Calculated properties

When a crystalline NbW gate on a-Al2O3, interfacial oxygen 2 nm⁻² is calculated with r2SCAN with HSE06 band edges (remark: a learned potential made the glass; doubtful), the p-type Schottky barrier height is 4.025 eV.
We ran r2SCAN+rVV10 on zabuyelite-structured Li2CO3(001) covered by Au(001) and found that its equilibrium interfacial distance d0 is 2.72 Å.